Q: What does HISS give for a vacancy on the oxygen sublattice complexed with nitrogen replacing oxygen in monoclinic HfO₂ (first O site 3-coordinate by Hf, mean 2.08 Å, second O site 3-coordinate by Hf, mean 2.08 Å, spin-only moments 1 μB (charge +2) and 0 μB (charge +1), charge +1 in a higher-lying local minimum) (remark: one charge is never the lowest (negative U))?
A: The configuration coordinate displacement ΔQ for the +2/+1 transition is 3.17 amu^½ Å and the maximum atomic displacement between charge states +2 and +1 is 0.14 Å.

Q: What does optB86b-vdW give for a bilayer of BiTeI (Te-Bi-I from the bottom) on BiTeI (I-Bi-Te from the bottom) in AcB CaB stacking (stacking order: bottom → top, anions: uppercase) (remark: not checked against measurements)?
A: The potential step (top vacuum minus bottom vacuum) is -49.9 mV, the interlayer shear mode of rigid layers is 14.1 cm^-1, the wavenumber of the rigid-layer breathing mode is 22.7 cm^-1 and the difference in mean electrostatic potential at the atomic sites (upper layer minus lower) is -47.4 mV.

Task: estimate the rev-vdW-DF2 result for the band of the Si-O stretch of OH bonded to Si (the higher in wavenumber of 2 such; one mode per cell) at the reacting site before the step Zn-O-H* + Hf(NMe2)4 → Zn-O-Hf(NMe2)3* + HNMe2 (earlier: ZnMe2 binds at O-H and loses Me as CH4, then H2O replaces the grafted group's Me with OH, releasing CH4) on (101)-oriented alpha-cristobalite SiO₂ with 4.9 Q3 Si-OH surface sites per nm² (in-plane cell area of 1.6 nm²) (remark: not checked against measurements).
Answer: infrared intensity per cell for polarization perpendicular to the surface 82 km/mol

Q: What does r2SCAN ΔSCF on r2SCAN+rVV10 geometries give for a surface Pd atom (bonded to H and 9 Pd; level with the adsorbate-free surface's top heavy atom; one of 5 alike) beside reacted SiH2Cl2 (split into Cl2Si (on Pd) and 2 × H (on Pd)) on bare Pd(111) surface (θ = 0.95 nm⁻²) (remark: its lab check passed, but had no case like this; other products may be lower)?
A: The binding energy of the Pd 3d5/2 photoemission line (zero at the Fermi level, calibrated using one measured line) is 335.08 eV, the Pd 3d5/2 relative binding energy (substrate line set to zero) is 0.00 eV, the Pd 3d5/2 core-level shift excluding final-state screening, relative to the same line of the substrate is -0.28 eV and the screening component of the substrate-referenced palladium 3d5/2 binding-energy shift is 0.28 eV.

Q: What does r2SCAN+rVV10 give for the etch step (*Ge)2GeF2 + H2O(g) → (*Ge)GeF2(OH) + *GeH (H2O breaking the Ge-Ge back bond; once the site has reacted with 1 F2) on Ge(100)-(2×1), with one F on each dimer atom (1.28 nm² cell)?
A: The final-state length of the newly formed Ge–O bond is 1.77 Å and the final-state length of the newly formed Ge–H bond is 1.53 Å.

Task: estimate the r2SCAN meta-GGA result for an O atom (bonded to 2 In and 2 Zn; to 1 In and 3 Zn without the defect; 2.60 Å from the defect) at interstitial H (charge -1; as H on metal; nearest metals Zn at 1.7 Å, Zn at 1.9 Å, In at 2.3 Å, Zn at 2.5 Å and Zn at 3.1 Å) in amorphous In-Ga-Zn-O (In:Ga:Zn = 5:1:6) (remark: not checked against measurements; a learned potential made the glass; usually not the lowest form at this charge; includes a lasting rearrangement of the glass; without the cell's charged background, about 0.2 eV higher per unit of positive charge; with the core hole its sign may differ).
Answer: initial-state contribution to the O 1s binding energy shift from the average over O atoms in the defect-free film -0.08 eV and defect-induced initial-state shift in the O 1s binding energy of the same atom 0.18 eV

Q: What does rev-vdW-DF2 give for the bond-breaking step CH₃CH(CH₃)OH* → CH₃CH(CH₂)OH* + hydrogen adatom on molybdenum (110) with a preadsorbed N(CH₃)₂ density of 4.5 nm⁻² (in-plane cell area 1.12 nm²) (remark: this method missed its lab check on clean surfaces' barriers; the layer rearranges into a higher form than its reference, and a lower one may exist)?
A: The forward barrier E_a,fwd, referenced to the adsorbed reactant is 1.00 eV and the saddle-point energy with respect to the gaseous reactant is 0.67 eV.

Q: What does RPBE on rescaled r2SCAN geometries give for P trapped at a vacancy of C in Ti2AlC in P63/mmc (remark: not checked against measurements)?
A: The log₁₀ c_v for 50% P trapping at 100 °C (c_v in vacancies per host atom) is -22.3, the log₁₀ c_v for 50% P trapping at 400 °C (c_v in vacancies per host atom) is -12.3 and the log₁₀ c_v for 50% P trapping at 800 °C (c_v in vacancies per host atom) is -7.6.

Task: estimate the PBEsol on HSE06 geometries result for vanadium replacing hafnium in HfO₄Si in I4₁/amd, tetragonal (charge 0, spin 1/2, about D2d symmetry, nucleus: O with 1 Si at 1.63 Å and 2 Hf at 2.12 to 2.26 Å, 4.33 Å from the atom with the most spin, mean of 8 alike) (remark: the sign means little, as η is near 1).
Answer: e²qQ/h for ¹⁷O -2.62 MHz

Task: estimate the r2SCAN+rVV10 with HSE06 band edges result for interstitial Mo in Ge4Se3S in P-1 (an ordered alloy, with the pure elements as reservoirs) (remark: a lower state may be missing; not checked against measurements).
Answer: ΔH_f (E_F = E_VBM + E_g/2) 2.31 eV and thermodynamically stable charge state at E_F = E_VBM + E_g/2 0.00 e

Task: estimate the r2SCAN meta-GGA result for Pt diffusion along the Cu(111)/N-terminated TiN(111) coincidence interface (lattices matched 4:3 by surface cells, in-plane rotation 30°, TiN lattice strained to fit by -2.4% and -2.4%) (remark: this method missed its lab check; an idealized interface).
Answer: activation energy for migration of the Pt–vacancy pair on Cu sites along [1̄01] 1.51 eV and activation energy for migration of the Pt–vacancy pair on Cu sites along [12̄1] 1.51 eV

Task: estimate the RPBE on r2SCAN+rVV10 geometries result for a single In adatom on free-standing pristine monolayer 1H-MoS₂ under 4% biaxial tensile strain (remark: not checked against measurements).
Answer: E_b for penetration through the sheet, from the landing site 4.90 eV

Task: estimate the transition-state theory on rev-vdW-DF2//r2SCAN+rVV10 result for the etch step (*N)SiCl3 + HCl(g) → *NH + SiCl4(g) (HCl breaking the last Si-N back bond; once the site has reacted with 2 HCl) on β-Si3N4(0001) with 6.0 Cl and 6.0 NH per nm² (1.50 nm² cell) (remark: r2SCAN+rVV10 missed its lab check on barriers; includes the strain of a crowded layer).
Answer: base-10 logarithm of the reaction rate in s⁻¹ per unoccupied site, starting from the gaseous reactant at 1 Torr and 25 °C -15.0, base-10 logarithm of the reaction rate in s⁻¹ per unoccupied site, starting from the gaseous reactant at 1 Torr and 250 °C -7.6, base-10 logarithm of the reaction rate in s⁻¹ per unoccupied site, starting from the gaseous reactant at 1 Torr and 600 °C -3.6, log10 of the elementary-step rate constant in s⁻¹ from the adsorbed state at T = 25 °C -8.6 and log10 of the elementary-step rate constant in s⁻¹ from the adsorbed state at T = 250 °C -0.3

Task: estimate the rev-vdW-DF2 result for an ordered monolayer of the amine C18H39N (R-NH2 → RNH2*, R = octadecyl) on bare Rh(111) (4.02 molecules per nm², 1 per cell) (remark: not checked against measurements).
Answer: reaction energy per molecule relative to the uncoated surface and gas-phase molecules (negative = favorable) -2.61 eV, ΔE_rxn per unit area (vs uncoated surface + gas, negative if exothermic) -10.5 eV/nm² and work function of the surface without the monolayer 5.49 eV

Task: estimate the HSE06 at r2SCAN's lattice result for silicon replacing zirconium complexed with scandium replacing zirconium in monoclinic O₂Zr in P2₁/c, monoclinic (q = -1, point group C1).
Answer: ⟨d(Si–O)⟩ over 3 O neighbors of the defect Si 1.645 Å

Q: What does r2SCAN+rVV10 give for the band of the Hf-O stretch of O bonded to two Al and Hf (mixed with the Al-O stretch of O bonded to two Al and Hf; one mode per cell) at the reacting site after the step O-HfCl3* + H2O → O-HfCl2(OH)* + HCl (earlier: HfCl4 binds at O-H and loses Cl as HCl) on hydroxylated α-Al₂O₃(0001) (15.3 bridging OH/nm²) (in-plane cell area of 1.4 nm²) (remark: not checked against measurements; the product may have lower forms)?
A: The infrared intensity per cell for polarization perpendicular to the surface is 100 km/mol.

Q: What does DFT (PBEsol) give for polar orthorhombic (Pca21) HfO2 with Ti on 12.5% of the cation sites ((001) film at -2% biaxial strain, one quasi-random Hf28Ti4O64 cell, uniform polarization reversal with the polar and spacer layers swapping roles) (remark: the same calculation in r2SCAN+rVV10 missed its lab check; real films switch at far lower fields)?
A: The forward intrinsic coercive field (maximum-slope estimate from the switching path) is 19.3 MV/cm and the ideal coercive field from the steepest point of the switching energy profile, backward is 18.9 MV/cm.

Task: estimate the HSE06 hybrid DFT result for silicon replacing germanium complexed with nitrogen replacing oxygen in rutile GeO₂ in P4₂/mnm, tetragonal (charge 0, spin 1/2, about C2v symmetry, nucleus: N with 1 Si at 1.89 Å and 2 Ge at 1.93 Å, part of the defect and with the most spin).
Answer: p-projected spin magnetization within the atom's PAW sphere 0.585 electrons

Q: What does r2SCAN+rVV10 give for 4H hexagonal RbNbO3 (stress-free, space group C2221) (remark: not checked against measurements; the 4H hexagonal cell's phonons weren't tested)?
A: The lattice constant along the shortest axis is 5.945 Å, the middle lattice parameter is 6.030 Å, the largest lattice constant is 9.695 Å, the V_f.u. is 74.88 Å³ and the largest displacement magnitude u_max from ideal positions is 0.27 Å.

Q: What does HSE06 hybrid DFT give for nickel replacing silicon in zinc-blende Si₀.₅Ge₀.₅ (an ordered alloy, charge -2, spin 1, about C3v symmetry, nucleus: Ni with 4 Ge at 2.33 Å, part of the defect and with the most spin) (remark: not checked against measurements)?
A: The nuclear quadrupole coupling constant e²qQ/h of ⁶¹Ni is -38.6 MHz and the η_Q is 0.00.

Task: estimate the HSE06 hybrid DFT result for phosphorus replacing lithium in trigonal LiNbO₃ (remark: the host's gap is unsure).
Answer: double donor level (+2/+1) below E_c 0.69 eV and donor level (+1/0) below E_c 0.20 eV

Task: estimate the CCSD(T)//ωB97X-D3(BJ) result for the gas-phase reaction MoOCl₃ + HCOOH → MoO(HCOO)Cl₂ + HCl (remark: the same calculation in ωB97M-V missed its lab check on activation energies; its basis overbinds saddles with such heavy atoms, so the barrier is probably too low).
Answer: enthalpic barrier at 298 K from infinitely separated reactants along the doublet reaction path -13.9 kJ/mol

Q: What does RPBE on r2SCAN geometries give for Hf migration by the vacancy mechanism in RuAl in Pm-3m (on Al's site, paired with a vacancy of Al, rich limits set by the pure elements or spontaneous vacancies, ignoring other compounds) (remark: the same calculation in r2SCAN missed its lab check; a structure wasn't relaxed in its final electronic state; the vacancy wasn't relaxed in its final electronic state; diffusion in real samples may be far faster)?
A: The activation energy of diffusion with equilibrium vacancies, Ru-rich is 5.36 eV and the activation energy of diffusion with equilibrium vacancies, Al-rich is 6.63 eV.

Task: estimate the r2SCAN meta-GGA result for Cu segregated at the Σ9 (114)[11̄0] symmetric tilt grain boundary in fcc Ir (one solute per 1.25 nm² of GB, occupying the most loosely packed Ir site) (remark: this method missed its lab check).
Answer: solute binding energy relative to a substitutional site in bulk Ir, negative if bound -0.25 eV

Task: estimate the r2SCAN meta-GGA result for substitutional H on the O site in an a-HfO₂/a-SiO₂ stack between TiN(001) electrodes with an excess of 1.7 O per nm² (interface 2 (electrode/a-SiO₂), 2.1 Å from the electrode's outer plane, site bound to 1 Si + 1 Ti, 8.6×10¹³ /cm²) (remark: one site in one model; not checked against measurements).
Answer: defect formation energy for electrons exchanged with the electrode Fermi level, with respect to H₂ and O₂ molecules 4.36 eV

Q: What does r2SCAN+rVV10 give for a free-standing (201) film of 8 cation layers cut from antipolar orthorhombic (Pbca) Hf0.5Zr0.5O2 (indexed on a 10.0 × 5.2 × 5.1 Å cell, Hf and Zr in alternate planes, with 6 H2O taken up on each face per 75 Å² cell) (remark: not checked against measurements; some molecules are loosely bound and turn easily; sensitive to the arrangement of H)?
A: The avg. cation Bader charge, cation layer no. 7 from higher-vacuum-level surface is 2.68 e and the avg. cation Bader charge, cation layer no. 8 from higher-vacuum-level surface is 2.66 e.

Q: What does HSE06 on r2SCAN geometries give for a Ga atom (neighbours O at 1.81, 1.84, 1.87 and 1.87 Å; nearest metal Zn at 2.84 Å; 4.39 Å from the defect) at an O vacancy holding one H (charge 0; as H on metal; the missing O was bonded to 1 In, 1 Ga and 1 Zn; nearest metals Ga at 2.1 Å, Zn at 2.2 Å, In at 2.2 Å, Zn at 3.3 Å and Zn at 3.5 Å) in amorphous In-Ga-Zn-O (In:Ga:Zn = 1:3:6) (remark: a learned potential made the glass; it may ionize in a larger cell; this form is never the stable one in HSE06)?
A: The s-projected atomic spin population (PAW sphere) is 0.004 electrons, the p-projected spin density integrated over the atomic PAW sphere is 0.003 electrons and the d contribution to the atomic spin moment inside the PAW sphere is 0.001 electrons.

Q: What does HSE06 on r2SCAN+rVV10 geometries give for Sn-substituted Pca2₁ ZrO₂, 6.25% of cation sites (ε = +2% (biaxial), (001) film, Zr₃₀Sn₂O₆₄ SQS supercell, uniform P reversal, oxygen moving across the cation planes via a Pbcm structure) (remark: not checked against measurements)?
A: The energy barrier to polarisation reversal, ΔE_b is 192.9 meV per formula unit.

Task: estimate the HSE06 hybrid DFT result for tin replacing gallium complexed with beryllium replacing gallium in β-Ga₂O₃ (charge +1, spin 1/2, on the Ga site with 4 O at a mean 1.84 Å and the Ga site with 6 O at a mean 2.00 Å, about Cs symmetry, nucleus: O with 1 Be at 1.59 Å and 2 Ga at 1.83 to 1.94 Å, 2.68 Å from the atom with the most spin, mean of 2 alike).
Answer: smallest-magnitude principal value of the ¹⁷O hyperfine tensor 1.08 MHz, intermediate-magnitude principal value of the ¹⁷O hyperfine tensor 1.24 MHz, ¹⁷O A-tensor eigenvalue of largest magnitude -11.8 MHz and A_iso^core(¹⁷O) 3.37 MHz

Task: estimate the ωB97M-V//ωB97X-D3(BJ) result for the gas-phase ion-pair formation e⁻ + TeCl(OtBu) → Te(OtBu)⁺ + Cl⁻ + e⁻ (remark: not checked against measurements).
Answer: thermochemical onset at 0 K 7.10 eV

Q: What does DD-r2SCAN give for cobalt replacing aluminum in wurtzite AlN (total magnetic moment 3 μB for q = -1 and 2 μB for q = -2)?
A: The configuration coordinate displacement ΔQ for the -1/-2 transition is 0.89 amu^½ Å and the maximum atomic displacement between charge states -1 and -2 is 0.13 Å.

Q: What does HSE06 hybrid DFT give for a nitrogen-on-oxygen antisite complexed with a nitrogen-on-oxygen antisite in sinoite (N₂OSi₂) (charge -1, spin 1/2, about Cs symmetry, nucleus: N with 2 Si at 1.70 Å, part of the defect and with the most spin) (remark: this charge is never the stable one)?
A: The ¹⁴N HFC principal value A_ii (lowest in magnitude) is -11.4 MHz, the ¹⁴N principal hyperfine coupling constant (middle by magnitude) is -12.8 MHz, the ¹⁴N hyperfine A-tensor eigenvalue with the largest absolute value is 102 MHz and the core contribution to A_iso(¹⁴N) is -37.6 MHz.